| Compound | Symmetry | System | Functional | Electronic DOS in a window of about ±0.2 eV centered on the Fermi energy [states/eV per atom] |
|---|---|---|---|---|
| monoclinic CuAuSr$_{2}$ | P2$_{1}$/m, No. 11 | (100) facet, 11.5 Å film | DFT (r2SCAN) | 0.462 |